{"compound": "Mg2MnI6", "system": "neutral I vacancy in a sheet, 36-atom cell", "method": "HISS", "remark": "doubtful: the cells may be in different spin or electronic states, so their differences needn't come from the stated change", "computed largest eigenvalue gap in the neighborhood of the Fermi level [eV]": 2.435}